1. AgCu8 (space group I4/mmm): r²SCAN modulus of elasticity in shear 50 GPa, Young's modulus 135 GPa